Calculated properties

a free-standing (010) film of 5 cation layers cut from monoclinic (P21/c) HfO2, bare by r2SCAN+rVV10 (remark: not checked against measurements) → ⟨M–O⟩ bond length of 2-coordinated surface O atoms 1.98 angstrom, avg. Bader charge of surface O (CN = 2) -1.24 e, ⟨M–O⟩ bond length of 4-coordinated surface O atoms 2.21 angstrom, avg. Bader charge of surface O (CN = 4) -1.37 e